Crystal, Space group, System, Functional, Result
orthorhombic CaFeOSe, Pnma, -, r2SCAN and HSE06, frequency of the strongest IR mode 562 cm⁻¹; infrared intensity IIR of the strongest IR-active phonon 454 km/mol; sum of infrared (IR) band intensities 1801 km/mol; highest polar LO phonon frequency 628 cm⁻¹
trigonal CaO3Sr2, P-3m1, -, r2SCAN, ⟨ħω_LO⟩ 62 meV
orthorhombic GaO3V, Cmcm, -, r2SCAN+U, formation energy from the elements -2.28 eV atom⁻¹
rhombohedral KO2Tl, R-3m, at 300 K, r2SCAN, median free path of the heat carriers 14 nm; κ-weighted median phonon speed 2.3 km/s; median phonon scattering time for heat-carrying modes 6.1 ps
hexagonal AlC2Hf4S, P-6m2, -, PBEsol with spin–orbit coupling, plasma energy ħω_p along a 3.5 eV; c-axis plasma frequency 2.4 eV
monoclinic Ba2O5Te, C2, -, r2SCAN, largest component of the Pockels tensor 1.06 pm/V; maximum n³r 5.36 pm/V; maximum electro-optic figure of merit n³r/ε (ε along the field) 0.75 pm/V
orthorhombic Al2BaGe2, Pnma, holes, HSE06 with spin–orbit coupling, Seebeck coefficient at 900 K and a carrier concentration of 1e+18 cm⁻³ -29 uV/K; Seebeck coefficient at 900 K and a carrier concentration of 1e+19 cm⁻³ -25 uV/K; Seebeck coefficient at 900 K and a carrier concentration of 1e+20 cm⁻³ 18 uV/K; Seebeck coefficient at 900 K and a carrier concentration of 1e+21 cm⁻³ 69 uV/K
tetragonal Fe2La2O3S2, I4/mmm, -, r2SCAN, frequency of the highest phonon mode 551 cm⁻¹; phonon band center 234 cm⁻¹; first-moment Debye temperature 449 K; largest frequency gap in the phonon band structure 0 cm⁻¹; zero-point vibrational energy (ZPVE) 43.6 meV per atom; cv at 298 K 0.394 kJ/(kg K)
orthorhombic CaO10P2V2, Fdd2, at 600 K, r2SCAN+U, median free path of the heat carriers 9.1 nm; κ-weighted median phonon speed 3.9 km/s; median phonon scattering time for heat-carrying modes 2.3 ps
B-type scandium oxide, -, -, r2SCAN, average on-site IFC (Sc) 255 N/m; average on-site IFC (O) 194 N/m
rhombohedral BaCa2O8P2, R-3, -, r2SCAN, highest polar LO phonon frequency 1118 cm⁻¹
monoclinic Ba6S3Se2Te, C2/m, -, r2SCAN+rVV10, cv at 298 K 0.241 kJ/(kg K)